{"formula": "Cu₃NiV₄O₁₄ (copper nickel vanadium oxide)", "sg": "P1, No. 1", "xc": "HSE", "average electron effective mass [mₑ]": 3.93}
{"formula": "FePdNi", "sg": "I4mm", "xc": "EAM (force field)", "mean atomic volume [Å3/atom]": 12.6}
{"formula": "In₂HfCl₂Br₄", "sg": "C2/m, No. 12", "case": "(001) surface, 11.9 Å thin film", "xc": "GGA-PBEsol", "EA [eV]": 3.74}
{"formula": "Rb₂CaBr₄ (rubidium calcium bromide)", "sg": "C2/m, No. 12", "case": "(110) surface, 8.2 Å thin film", "xc": "r²SCAN+rVV10+SOC", "EA [eV]": 1.96}
{"formula": "orthorhombic SiS₂", "case": "substitutional Ge on the Si site, sublattice concentration 1/16", "xc": "DSH", "calculated max. energy gap near EF [eV]": 4.715, "calculated ε(lowest unoccupied) − ε(highest occupied) [eV]": 4.715}
{"formula": "Rh-Ni compound RhNi₃", "sg": "Pm-3m, No. 221", "case": "(111) surface, 8.2 Å thin film", "xc": "HSE", "remark": "doubtful: it includes the strain energy of another functional's geometry", "γ_surf [J/m²]": 1.17}
{"formula": "TiAu2Al", "sg": "Fm-3m", "case": "(110) surface, 4.5 Å film", "xc": "GGA-PBEsol", "average DOS within approximately ±0.2 eV of the Fermi level [states/eV per atom]": 0.989}
{"formula": "FrVTe₂ (francium vanadium telluride)", "sg": "C2/c, No. 15", "case": "substitutional Cs on the Fr site, Cs doping level: 25%", "xc": "GGA-PBEsol", "remark": "doubtful: the moment doesn't fit the electron count, so bands are partly filled on this k-mesh", "average DOS within approximately ±0.4 eV of the Fermi level [states/eV per atom]": 0.715, "spin polarisation near the Fermi level [%]": 0.03, "total spin magnetic moment of the cell [Bohr magnetons]": 2.104, "largest single-site spin moment (m_max) [Bohr magnetons]": 0.780}
{"formula": "Sb₆SeTe₈", "sg": "P3m1, No. 156", "case": "substitutional I on the Te site (site 7 of 8), sublattice concentration 1/32", "xc": "HSE06+D3(BJ)", "calculated max. energy gap near EF [eV]": 0.434, "calculated ε(lowest unoccupied) − ε(highest occupied) [eV]": 0.000}
{"formula": "GdCoPbSi₂ (gadolinium cobalt lead silicide)", "sg": "Fmm2, No. 42", "xc": "GGA-PBEsol", "net magnetization [Bohr magnetons per atom]": 1.37}
{"formula": "Cu-Sn compound CuSn₂", "sg": "Fm-3m, No. 225", "case": "(110) surface, 11.3 Å thin film", "xc": "LDA", "remark": "doubtful: it includes the strain energy of another functional's geometry", "γ_surf [J/m²]": 0.71}
{"formula": "Ta₄Co₅Sb₅ (tantalum cobalt antimonide)", "sg": "I-4, No. 82", "xc": "HSE", "calculated max. energy gap near EF [eV]": 1.524, "calculated ε(lowest unoccupied) − ε(highest occupied) [eV]": 1.524}
{"formula": "VMn5Ga4", "sg": "P4/mmm", "case": "(110) surface, 4.0 Å film", "xc": "GGA-PBEsol", "remark": "doubtful", "average DOS within approximately ±0.2 eV of the Fermi level [states/eV per atom]": 0.831, "spin polarisation near the Fermi level [%]": -48.95, "largest single-site spin moment (m_max) [Bohr magnetons]": 3.443}
{"formula": "Ca3SiO4Br2", "sg": "P-1", "case": "(110) surface, 8.8 Å film", "xc": "HSE", "calculated Eg^dir [eV]": 4.969}
{"formula": "ScCo4Sn2Ge4", "sg": "I-42m", "case": "(100) surface, 9.7 Å film", "xc": "HSEsol", "calculated energy gap [eV]": 0.00}
{"formula": "Sr-Pd-Au-Ga compound SrPdAuGa₂", "sg": "Cmme, No. 67", "xc": "r²SCAN+D3(BJ)+SOC", "average DOS within approximately ±0.4 eV of the Fermi level [states/eV per atom]": 0.461}